Simulation summary

formula & system & functional & remark & Fermi-referenced Rh 3d5/2 XPS binding energy calibrated to a single measured peak [eV] & Rh 3d5/2 binding energy shift relative to the substrate peak [eV] & ΔBE_initial(Rh 3d5/2) vs. substrate peak [eV] & Rh 3d5/2 core-level shift from the substrate line (final-state part only) [eV] \\
\hline
bare Rh(111) & surface Rh atom (bonded to 9 Rh, and to Zn of the adsorbate; level with the adsorbate-free surface's top heavy atom; one of 3 alike) beside the adsorbed product of the step ZnEt2 → ZnEt* + Et*, coverage 1.01 per nm² & r²SCAN ΔSCF on r²SCAN+rVV10 geometries & its lab check passed, but had no case like this; the product may have lower forms & 306.80 & -0.42 & -0.49 & 0.07 \\